Calculated properties

compound	case	method	remark	initial-state S 2p binding-energy shift caused by the defect (one atom 3.1 Å from the defect's centre) [eV]	initial-state O 1s binding-energy shift caused by the defect (one atom 3.2 Å from the defect's centre) [eV]	initial-state O 1s binding-energy shift caused by the defect (one atom 3.3 Å from the defect's centre) [eV]	initial-state S 2p binding-energy shift caused by the defect (one atom 3.3 Å from the defect's centre) [eV]	initial-state S 2p binding-energy shift caused by the defect (one atom 3.4 Å from the defect's centre) [eV]	initial-state O 1s binding-energy shift caused by the defect (one atom 3.4 Å from the defect's centre) [eV]
amorphous HfO2 on monolayer MoS2	O dangling bond (backed by two Hf) (charge -1; 1.2 Å into the amorphous HfO2 from the interface; nearest its centre are O at 0.0 Å, Hf at 1.9 Å and Hf at 2.0 Å) in a stack	PBEsol on HSE06+D3(BJ) geometries	atoms' shifts narrowly missed their lab check; one small model of the interface	-0.19	-0.21	-0.25	-0.10	-0.11	-0.02